Computed values

Ti2HgSn (space group Pmmm) by LDA → density of states within about 0.2 eV of the Fermi energy 0.787 states/eV per atom, average v_F 3.102 10⁵ m/s
W3Ge2Si4 (space group C2/m), (010) surface, 4.6 Å film by PBEsol → density of states within about 0.2 eV of the Fermi energy 0.523 states/eV per atom
AlB2-type VB2 (space group P6/mmm), (11-20) surface, 6.0 Å film by LDA → density of states within about 0.2 eV of the Fermi energy 0.354 states/eV per atom
CrB-type CaSi (space group Cmcm) by optB88-vdW → density of states within about 0.2 eV of the Fermi energy 0.432 states/eV per atom
In5NAs4 (space group R3m) by PBE → density of states within about 0.2 eV of the Fermi energy 0.100 states/eV per atom
InCu3O2 (space group R-3m) by PBEsol → density of states within about 0.2 eV of the Fermi energy 0.082 states/eV per atom
B2 HfCo (space group Pm-3m), (110) surface, 13.2 Å film by PBEsol (remark: not the ground state; doubtful) → density of states within about 0.2 eV of the Fermi energy 0.800 states/eV per atom, spin polarization near the Fermi level 4.63 %, largest single-site spin moment (m_max) 0.653 μB
W2MoSi6 (space group C2/m), (100) surface, 5.9 Å film by PBE → density of states within about 0.2 eV of the Fermi energy 0.475 states/eV per atom